DFT results

compound & space group & case & theory & remark & K_0 [GPa] & experiment \\
\hline
t-selenium & - & - & SevenNet-l3i5 (machine-learned potential) & doubtful: it relaxed to a cell whose proportions differ from the given one's by over 8% & 4 & bulk modulus = 9.1 GPa (hexagonal, 298 K) \\
BaSrZrSnO6 & P42/mmc & - & rigid-ion Morse (force field) & - & 167 & - \\
Cd2SeTe & #160 & - & GGA-PBE & - & 39 & - \\
Hf2FePt3 & #166 & - & MACE-MPA-0 (machine-learned potential) & - & 214 & - \\
CaMoSe2Cl & #119 & - & PET-OMat-S (machine-learned potential) & - & 40 & - \\
Fe3Ni5 & #25 & - & MEAM (force field) & - & 178 & - \\
SiSSe & #156 & cell parameters taken from GeSSe & PET-OMat-S+D3(BJ) (machine-learned potential) & - & 17 & - \\
Mn3Co3Si2 & #115 & - & PET-OMat-S (machine-learned potential) & - & 127 & - \\
Zr3Ge3N8 & #146 & - & PET-OMat-S+D3(BJ) (machine-learned potential) & - & 58 & - \\
B2 LiAg & - & - & r²SCAN & - & 46 & - \\
SnO2 (stannic oxide) & #136 & cell parameters taken from PbO2 & GGA-PBE & - & 59 & unstrained SnO2 (rutile, P42/mnm): bulk modulus = 203 GPa \\
CoCuAl2 & P4/mmm & - & SevenNet-l3i5 (machine-learned potential) & doubtful: it relaxed to a cell whose proportions differ from the given one's by over 8% & 152 & - \\
TiSiO4 & F-43m & - & r²SCAN & - & 122 & - \\
GdAgPb & #194 & - & SevenNet-l3i5 (machine-learned potential) & - & 60 & - \\
HfZrNb2O8 & #25 & - & PET-OMat-S (machine-learned potential) & - & 162 & - \\
Sc2ZnO4 & R3m & - & rigid-ion Morse (force field) & - & 167 & - \\